| Formula | Space group | Theory | Result |
|---|---|---|---|
| trigonal Ti10Sn6Si (titanium tin silicide) | P-31m | r²SCAN | C11 223 GPa; C12 89.7 GPa; C13 53.0 GPa; C33 219 GPa; C44 65.4 GPa; C15 19.9 GPa |
| CaLa2ScSe4 | P2/m | r2SCAN+rVV10 | C46 24.0 GPa |